First-principles data

Crystal  Space group  System  Theory  Remark  Result
VFeC  P3m1, No. 156  -  r²SCAN  -  net moment 0.6 μB per atom
ordered PbS₀.₅Se₀.₅  -  sheet  PBE  doubtful  electron affinity 2.9 eV
Co2Ni3Si10  R-3m  +1.5% uniaxial strain along [0001], other dimensions held  LDA  -  density of states within about 0.4 eV of the Fermi level 0.190 states/eV per atom
Li₂AuAs  Fm-3m, No. 225  -  LDA  -  density 8.499 g/cm³; mean distance to the nearest neighbour 2.627 Å; lattice constant a 6.067 Å; mean distance from the Au site to its 8 nearest neighbours 2.627 Å